crystal, space group, system, theory, volume [A^3/atom]
monoclinic Ag3AlIn2O6, C2/m, -, r2SCAN meta-GGA, 13.4
orthorhombic AsInS, Pnma, -, r2SCAN+rVV10, 24.7
rhombohedral Ag2Pb2Te3, R-3m, -, r2SCAN+rVV10, 29.8
trigonal Li4P2SZn2, P-3m1, -, r2SCAN+D4, 15.6
trigonal AsSSc, P3m1, -, r2SCAN meta-GGA, 21.2
monoclinic La5Li3O12Sr3, Pm, -, HSE06 hybrid DFT, 14.2
hexagonal Be2Hf, P6/mmm, -, r2SCAN meta-GGA, 13.1
trigonal Li2P2Th, P-3m1, -, r2SCAN+rVV10, 20.6
K3NaSn4O6, R3, -, r2SCAN+rVV10, 19.3
cubic Ni2O7Y2, Fd-3m, -, r2SCAN meta-GGA, 10.7
monoclinic ordered CsCdIn0.5Al0.5Te3, C2, -, HSE06 hybrid DFT, 40.4
trigonal MoO4Tl, P-3, -, r2SCAN meta-GGA, 18.5
Y2NiZn, Fm-3m, -, r2SCAN meta-GGA, 20.8
K2ThCl6, Cmcm, no spin, r2SCAN+rVV10, 27.4
BeTi2O5, Cmcm, -, r2SCAN meta-GGA, 10.3
monoclinic CdSiSr4, P21/m, -, r2SCAN meta-GGA, 36.5
monoclinic CaCo3O13P3, P21/m, -, r2SCAN+U, 11.7
cubic ordered Ta0.5Nb0.5V2, F-43m, -, r2SCAN meta-GGA, 15.0
cubic InIr2S4, Fd-3m, -, r2SCAN+rVV10, 19.8
B2O3NH3, P1, -, r2SCAN meta-GGA, 8.0
rhombohedral F3IrSn3, R-3c, -, r2SCAN meta-GGA, 19.0
Ca3Rh, C2/m, -, vdW-DF-cx, 32.5
YMg7Al13C14, P1, -, r2SCANh, 11.7
orthorhombic As2GaY, Pmc21, -, r2SCAN meta-GGA, 26.5
rhombohedral Cl3Ge, R-3c, -, r2SCAN meta-GGA, 24.3
rhombohedral Ir3Os2, R-3m, -, revTPSS, 14.0
tetragonal AgCa4O5, I4/m, -, r2SCAN meta-GGA, 13.5
rhombohedral O3SbSc, R3m, -, r2SCAN+rVV10, 14.6
rhombohedral Cs4Ga3Sb13Zn7, R3c, -, r2SCAN meta-GGA, 30.0
cubic NiO4Sr2, Fd-3m, -, r2SCAN meta-GGA, 15.2
orthorhombic BaFH2Na, Pnma, -, r2SCAN meta-GGA, 16.9
triclinic Cu6LuO22Ta7, P-1, -, r2SCAN+U, 12.0